Ba4Nb12O19 (space group I4/mmm) / r2SCAN / shear modulus: 100 GPa / Young's modulus: 254 GPa
Ni2Y5 (space group C2/c) / r2SCAN / net moment: 0.00 μB per atom
S2TeZn3 (space group Cc), hydrogen interstitial defect / r²SCAN, against HSE06's band edges / defect's donor level, below the conduction-band bottom: 1.12 eV / defect's acceptor level, above the valence-band top: 1.46 eV / defect's deepest level, from the nearer band edge: 1.12 eV / formation energy of interstitial H⁺ at the valence-band top: 0.70 eV
BiInO3 (space group I4/m) / r2SCAN / energy of formation: -1.41 eV per atom
C15 Fe2Sc / PBEsol / energy of formation: -0.28 eV per atom
B2HNO (space group C2/m) / DD-r²SCANH / excess of the least direct gap over the band gap by DD-r2SCANH: 0.44 eV
ordered RhIn0.5Al0.5 (space group Fm-3m), (3 3 1) face / r²SCAN+rVV10 / work function: 4.64 eV
B6Ba6NaNbO18 (space group R-3) / r²SCAN+rVV10 / net moment: 0.00 μB per atom